Q: What does DD-PBE0 on HSE06 geometries give for the point defect Rh_i in monoclinic hafnium oxide in P21/c (charge 0, spin 1/2, about C1 symmetry) (remark: this charge is never the stable one)?
A: The net spin on all the Hf atoms is -0.03 electrons, the net spin on all the O atoms is 0.24 electrons and the net spin on all the Rh atoms is 0.79 electrons.

Task: estimate the HISS result for a regular Si atom (as a self-trapping site) near the interface of HfO2/SiO2 on Si(110) (1.6 Å into the amorphous SiO2 from interface 3, the second interface of SiO2 with HfO2, at a site bonded to 4 O) (remark: one site in one model; shallow levels aren't counted).
Answer: stable charge across the gap of Si 0.00 e

Task: estimate the r2SCAN ΔSCF on r2SCAN+rVV10 geometries result for an N atom (in C4H12HfN2; bonded to 2 C and Hf) of the adsorbed product of the step Hf(NMe2)3* → Hf(NMe2)2* + NMe2* (earlier: Hf(NMe2)4 dissociates at its bond to NMe2) on TiO2(101) (anatase, clean surface) (coverage 0.86 per nm²) (remark: its lab check passed, but had no case like this; the product may have lower forms).
Answer: core-level N 1s binding energy (from the vacuum level of the adsorbate-free surface, calibrated to one measured line) 402.96 eV

Task: estimate the r2SCAN molecular dynamics result for one impact of a neutral 25 eV Ar atom on bare Al(100) (incident along the normal, on a line that passes 1.06 Å from Al at the top and 1.96 Å from Al at the top, slab at 0 K, depths below the host's highest atom, negative above it) (remark: one trajectory, not a mean).
Answer: gain in potential energy (at 1.2 fs) -0.02 eV, gain in potential energy (at 7.1 fs) 0.09 eV, gain in potential energy (at 13 fs) 0.72 eV, gain in potential energy (at 19.1 fs) 2.74 eV, gain in potential energy (at 25.8 fs) 8.01 eV and gain in potential energy (at 27.3 fs) 8.89 eV

Task: estimate the HSE06 hybrid DFT result for the O_i–O_i complex in C-type yttrium oxide (charge +1, spin 1/2, about C1 symmetry, nucleus: O with 1 O at 1.46 Å and 3 Y at 2.22 to 2.37 Å, part of the defect, 3.72 Å from the atom with the most spin).
Answer: isotropic ¹⁷O hyperfine coupling a 0.17 MHz, axial ¹⁷O hyperfine coupling b (A∥ = a + 2b) -0.26 MHz, quadrupole coupling eQVzz/h of ¹⁷O -18.9 MHz, field-gradient asymmetry η 0.02 and net spin on the atom (in its Voronoi cell) 0.000 electrons

Task: estimate the transition-state theory with Eckart tunneling on PBE0-D3(BJ)//ωB97X-D3(BJ) result for the gas-phase insertion MoH2(EtCp)2 + SiH2 → MoH(EtCp)2(SiH3) (remark: the same calculation in ωB97M-V missed its lab check on rates; in ωB97M-V at 300 °C it's limited by collisions, so only an upper bound; overstated, as the saddle lies below the reactants; may be far slower at low pressure).
Answer: log10 of the rate constant in cm³ molecule⁻¹ s⁻¹ (100 °C, high-pressure limit) -9.4, log10 of the rate constant in cm³ molecule⁻¹ s⁻¹ (200 °C, high-pressure limit) -9.3, log10 of the rate constant in cm³ molecule⁻¹ s⁻¹ (300 °C, high-pressure limit) -9.3 and log10 of the rate constant in cm³ molecule⁻¹ s⁻¹ (400 °C, high-pressure limit) -9.2

Task: estimate the r2SCAN meta-GGA result for the H_i–Va_O complex in cubic scandium oxide (charge +1, C1 symmetry, local vibrational mode: the highest of 3) (remark: the H fills the vacancy).
Answer: share of the mode's kinetic energy (on the defect's H) 0.97 and angle of the motion from a ⟨110⟩ direction (for the defect's H) 22 degrees

Task: estimate the rev-vdW-DF2 + harmonic transition-state theory result for N out-diffusion at Al-terminated Al3Ti(110) (1.4 N atoms/nm², from its most stable site up to 2.15 Å deep to that on the surface) (remark: not checked against measurements).
Answer: log10 of the rate constant in s⁻¹ (200 °C) 2.4, log10 of the rate constant in s⁻¹ (300 °C) 4.2 and log10 of the rate constant in s⁻¹ (400 °C) 5.5

Task: estimate the PBE0-D3(BJ)//ωB97X-D3(BJ) result for the gas-phase dissociative ionization e⁻ + Mg(OH)(Me-amd) → Mg(Me-amd)⁺ + OH + 2 e⁻ (Me-amd: N,N'-dimethylacetamidinato) (remark: not checked against measurements).
Answer: thermochemical threshold energy at 0 K 10.53 eV

Q: What does r2SCAN with a full core hole give for an O atom (of a hydroxyl; neighbours Zn at 2.03 Å (which has 3 O), In at 2.23 Å (6 O); H at 0.985 Å; 0.98 Å from the defect) at interstitial H (charge +1; as a hydroxyl; nearest metals Zn at 2.4 Å, In at 2.6 Å, Zn at 2.8 Å, Ga at 3.2 Å and Ga at 3.4 Å) in amorphous In-Ga-Zn oxide (In:Ga:Zn = 3:2:1) (1 eV broadening, energy scale calibrated to ZnO's measured peak) (remark: not checked against measurements; a learned potential made the glass)?
A: The peak cross-section of the O K-edge absorption (1st of 4 peaks) is 0.85 Mb, the peak cross-section of the O K-edge absorption (2nd of 4 peaks) is 0.83 Mb, the peak cross-section of the O K-edge absorption (3rd of 4 peaks) is 1.13 Mb and the peak cross-section of the O K-edge absorption (4th of 4 peaks) is 0.39 Mb.

Task: estimate the RPBE on r2SCAN geometries result for Ti diffusing by the vacancy mechanism in ruthenium monosilicide (RuSi) in Pm-3m (on Ru's site, paired with a vacancy of Ru) (remark: not checked against measurements).
Answer: solute-vacancy binding energy (positive if they attract) 0.14 eV

Task: estimate the r2SCAN meta-GGA result for a near-interface Ge dangling bond (three O neighbours) with an extra F, GeO2 on Ge(001) (3.6 Å into the amorphous GeO2 from interface 2) (remark: one site in one model; a nearby site is lower; a lower state of another sort isn't counted; the site was built around H, so may be tight; a lower structure may be missing; not checked against measurements).
Answer: binding energy (positive if bound) relative to a free F atom (charge 0 before and after) 5.23 eV, binding energy (positive if bound) relative to a free F atom (Fermi level at the VBM of Ge) 5.23 eV, binding energy (positive if bound) relative to a free F atom (Fermi level at mid-gap of Ge) 5.23 eV and binding energy (positive if bound) relative to a free F atom (Fermi level at the CBM of Ge) 5.23 eV

Task: estimate the rev-vdW-DF2 result for the loss of one Cl atom from adsorbed RuCl2(CO)3 to the Ru(0001) surface, leaving RuCl(CO)3* and Cl*, at a boron precoverage of 23.6 atoms per nm² (1.02 nm² cell) (remark: this method missed its lab check on clean surfaces' barriers; the layer has a lower arrangement that the search missed; the saddle has no imaginary mode on a rigid slab; the search may have missed a lower arrangement of the layer; further bonds break past the saddle).
Answer: energy of the transition state relative to the gas-phase reactant -2.34 eV and energy of the transition state less that on the clean surface, both relative to the gas 2.47 eV

Task: estimate the r2SCAN meta-GGA result for the point defect Nb_Dy in dysprosium oxide (Dy2O3) in Ia-3 (on the 8a site with 6 O neighbours at a mean 2.28 Å).
Answer: Bader charge of the Nb atom (defect charge +2) 2.87 e, Bader charge of the Nb atom (defect charge +1) 2.48 e, Bader charge of the Nb atom (defect charge 0) 2.03 e and Bader charge of the Nb atom (defect charge -1) 1.54 e

Q: What does DD-PBE0 on HSE06 geometries give for the Va_Ge–Bi_Ge complex in diamond-cubic germanium in Fd-3m (at the measured lattice, charge -2, spin 1/2, about Cs symmetry, nucleus: Ge with 4 Ge at 2.46 to 2.52 Å, 2.52 Å from the atom with the most spin, mean of 2 alike) (remark: probably depends on the cell's size; sensitive to the k-mesh; the isotropic part lacks core polarization)?
A: The isotropic ⁷³Ge hyperfine coupling a is -13.9 MHz and the axial ⁷³Ge hyperfine coupling b (A∥ = a + 2b) is -2.58 MHz.

Q: What does HSE06 on r2SCAN geometries give for interstitially incorporated Rh in amorphous Ge2As3Se5 (charge +1, Fermi level at mid-gap, mean over cells' lowest sites) (remark: not checked against measurements; a learned potential made the glass; the guest binds to a flaw of the glass in some cells)?
A: The solution energy (against a free Rh atom) is -4.87 eV.

Task: estimate the ωB97M-V/C-PCM//B3LYP-D4 result for Ge–Ge bond scission in GeH(GeH3)2-GeH3 (Ge cluster model) by aqueous OH⁻ in the presence of N(CH3)4⁺ (3 further explicit waters, etchant at 1 mol/L, its parts already together, direct path with no adduct) (remark: this method missed its lab check; ωB97M-V's barriers for Ge and SiGe are far above those from measured etch rates).
Answer: Gibbs energy barrier at 25 °C (largest rise from the reactants or any minimum reached first) 97.2 kJ/mol and log10 of the Eyring rate per bond in s⁻¹ (25 °C, 1 mol/L of preassociated etchant) -4.2

Q: What does binary-encounter-Bethe (BEB) theory on G0W0 levels//ωB97X-D3(BJ) give for gaseous LaCl2(SMe) (name: dichloro(methanethiolato)lanthanum) (remark: not checked against measurements)?
A: The peak total electron-impact ionization cross section is 20.0 Å² and the electron energy at the peak of the ionization cross section is 64 eV.

Task: estimate the HSE06 hybrid DFT result for the point defect Cl_Se in Ge4Se3S in P-1 (an ordered alloy, on the 2i site with 3 Ge neighbours at a mean 2.56 Å, with the pure elements as reservoirs) (remark: not checked against measurements).
Answer: formation energy with Fermi level in mid gap 0.02 eV

Q: What does DFT (PBEsol) give for the band of the bend of SiH bonded to two Si and Sn (the higher in wavenumber of 2 such; one mode per cell) at the reacting site before the step H* + H* → H2(g) (at the two atoms of one dimer (Si-H and Sn-H)) on otherwise clean Si(001)-(2×1) surface (2.4 nm² cell)?
A: The harmonic wavenumber is 587 cm-1.

Task: estimate the HSE06 ΔSCF on r2SCAN+rVV10 geometries result for a surface O atom (bonded to Si, and to Hf of the adsorbate; 0.2 Å above the adsorbate-free surface's top heavy atom) beside reacted HfCp(NMe2)3 (turned into C11H24HfN3 (with H from the slab, on O)) on β-Si3N4(0001) with 6.0 OH and 6.0 NH per nm² (coverage 0.67 per nm²) (remark: its lab check passed, but had no case like this; the surface is metastable, as it has a lower form; other products may be lower).
Answer: core-level O 1s binding energy (from the vacuum level of the adsorbate-free surface, calibrated to one measured line) 535.47 eV

Task: estimate the HSE06 on r2SCAN geometries result for an O atom (bonded to 2 In and 2 Zn; 2.57 Å from the defect) at an O vacancy holding two H (charge +2; as one H on metal and a hydroxyl; the missing O was bonded to 4 In; nearest metals In at 2.1 Å, In at 2.3 Å, In at 2.3 Å, In at 2.7 Å and Zn at 3.7 Å) in amorphous In-Zn-O with In:Zn = 2:1 (remark: such values missed their lab check; a learned potential made the glass).
Answer: quadrupole coupling C_Q of ¹⁷O 3.70 MHz

Q: What does r2SCAN meta-GGA give for the point defect Y_Zr in zirconium disilicide (ZrSi2) in Cmcm (remark: not checked against measurements)?
A: The solution energy (against bulk Y and bulk Zr) is 0.46 eV.

Task: estimate the PBEsol ΔSCF on r2SCAN geometries result for the Si_Al–Hf_Al complex in w-aluminum nitride (charge 0, atom: N with 1 Si at 1.83 Å, 2 Al at 1.85 to 1.87 Å and 1 Hf at 2.10 Å, 1.8 Å from the defect) (remark: such values missed their lab check).
Answer: core-level N 1s binding-energy shift (relative to the perfect crystal) -0.19 eV